Calculated properties

| Compound | Space group | System | Method | Remark | Result | experimental value |
|---|---|---|---|---|---|---|
| YFeCu | Imma | - | PBE | doubtful | unit-cell parameter a 5.073 angstrom; unit-cell edge length b 5.188 angstrom | - |
| ScSnSe2I | I-4m2 | +3% axial strain in the [001] direction | PBE | - | unit-cell parameter a 4.453 angstrom; lattice parameter c 17.46 angstrom; mass density 4.303 g/cm^3; mean nearest-neighbor separation 2.799 angstrom; minimum first-shell distance around Sc 2.623 angstrom; d_max from Sc to its first coordination shell 2.623 angstrom | - |
| TaPbS2 | P63/mmc | - | r2SCAN | - | unit-cell parameter a 3.366 angstrom; lattice parameter c 17.90 angstrom; mass density 8.553 g/cm^3; mean nearest-neighbor separation 2.593 angstrom | a = 3.3 Å (hexagonal) |
| Ta7TiC8 | Pmmm | biaxially strained by -0.8% in the (001) plane | PBE | - | unit-cell parameter a 3.129 angstrom; unit-cell edge length b 4.435 angstrom; lattice parameter c 12.66 angstrom; mass density 13.33 g/cm^3; mean nearest-neighbor separation 2.212 angstrom; minimum first-shell distance around C 2.203 angstrom | - |